Simulation summary

With DFT-LDA, we obtain for Mn2VAl3 (P4/mmm) a mean density of states in a window of roughly ±0.2 eV centred on E_F of 0.693 states/eV per atom, a spin polarization P close to the Fermi level of -10.73 % and a maximum spin magnetic moment on a single atom of 2.226 μ_B.